HSE12s run on Hf-Pt-Pd compound Hf2Pt3Pd (P4mm), (110) facet, 9.7 Å film finished: calculated band-gap energy = 0.00 eV
DFT-LDA run on Zn2SnO4 (Cmmm), (110) surface, 4.8 Å film finished: calculated band-gap energy = 1.84 eV
DFT (PBEsol) run on Pd-In-Sn compound Pd6In3Sn5 (Cm) finished: calculated band-gap energy = 0.00 eV
HSE06 hybrid DFT run on Ba-Cd compound BaCd2 (Imma) finished: calculated band-gap energy = 0.00 eV
HSE06 hybrid DFT run on zirconium titanium molybdenum selenide Zr2TiMoSe8 (C2/m), ultrathin sheet, 2 layers finished: calculated band-gap energy = 0.00 eV
r2SCAN+SOC run on Ba-Rh-Pt-Ga compound BaRhPt2Ga4 (R-3m) finished: calculated band-gap energy = 0.00 eV
HISS run on Sr2VInAl2S8 (P-42m) finished: calculated band-gap energy = 3.54 eV
HSE06 hybrid DFT run on Ta-V-Fe compound Ta2VFe (P4/mmm), (110) facet, 6.5 Å film finished: calculated band-gap energy = 0.00 eV
HSE06 hybrid DFT run on Pd2CoNiSb8 (P-1) finished: calculated band-gap energy = 0.00 eV
HSE06 hybrid DFT run on Mg-In-Ga compound MgIn2Ga2 (P4/mbm), (100) facet, 7.2 Å film finished: calculated band-gap energy = 0.00 eV
HSE06 hybrid DFT run on V-Mo compound VMo11 (Immm) finished: calculated band-gap energy = 0.00 eV
DFT-LDA run on Y-Au-Ag-In compound YAuAgIn (F-43m), (110) facet, 7.3 Å film finished: calculated band-gap energy = 0.00 eV
HSE06 hybrid DFT run on Rh5Cu (C2/m), (110) surface, 13.6 Å film finished: calculated band-gap energy = 0.00 eV
DFT (PBEsol) run on yttrium indium nitride Y2InN (Cmcm), (001) facet, 7.2 Å film finished: calculated band-gap energy = 0.00 eV
HSE06 hybrid DFT run on Sr-Ca-Ag compound SrCaAg3 (Cmcm), (001) facet, 9.3 Å film finished: calculated band-gap energy = 0.00 eV
BLYP run on potassium copper telluride KCuTe (P6_3/mmc), (11-20) facet, 11.0 Å film finished: calculated band-gap energy = 1.24 eV
r2SCAN+D4+SOC run on In4Ga2SbP5 (C2/m) finished: calculated band-gap energy = 0.00 eV
r2SCAN meta-GGA run on Ti-Ru-Zn compound Ti3RuZn2, slab cut parallel to the (101) plane, about 9 Å thick ({310} on the underlying cubic axes), with Zr for the outermost Ti finished: calculated band-gap energy = 0.00 eV
r2SCAN+D3(BJ) run on ordered W0.5Mo0.5STe (P2/m), ultrathin sheet, 3 layers finished: calculated band-gap energy = 0.39 eV
r2SCAN meta-GGA run on Au-Cu compound Au4Cu (I4/m), (100) facet, 12.8 Å film finished: calculated band-gap energy = 0.00 eV
HSE06 hybrid DFT run on Zr-Zn compound Zr2Zn3 (Cmcm), (001) facet, 4.2 Å film finished: calculated band-gap energy = 0.00 eV
HISS run on Ti2VCN2 (I4/mmm) finished: calculated band-gap energy = 0.00 eV
PBEsol+DMFT run on Hf-Rh-Au compound Hf2RhAu3 (P4mm), (110) facet, 4.9 Å film finished: calculated band-gap energy = 0.00 eV
r2SCAN+D4 run on ordered In0.5GaAl0.5O3 (R-3), (11-20) facet, 7.8 Å film finished: calculated band-gap energy = 2.73 eV
HSE06 hybrid DFT run on cesium gadolinium telluride CsGdTe4 (P4/nbm), (100) facet, 13.5 Å film finished: calculated band-gap energy = 1.41 eV
MS-PBEl run on La2AgSi2 (C2/m), (010) surface, 8.9 Å film finished: calculated band-gap energy = 0.00 eV
HSE06 hybrid DFT run on SrMgAgSn2 (I-4m2), (100) surface, 9.2 Å film finished: calculated band-gap energy = 0.00 eV
HSE06 hybrid DFT run on magnesium cadmium selenide MgCd2Se3 (C2/m), (110) facet, 11.2 Å film finished: calculated band-gap energy = 1.62 eV
optPBE-vdW run on bismuth gallium oxide BiGaO3 (R-3), (11-20) facet, 10.3 Å film finished: calculated band-gap energy = 2.79 eV
mTASK run on magnesium silver gallium sulfide Mg2AgGaS4 (Fmm2) finished: calculated band-gap energy = 3.89 eV
r2SCAN meta-GGA run on silver niobium selenide AgNbSe3 (Cmcm), (100) facet, 3.5 Å film finished: calculated band-gap energy = 0.97 eV
PBEsol+DMFT run on Nb2CrFe2Ru (C2/m) finished: calculated band-gap energy = 0.00 eV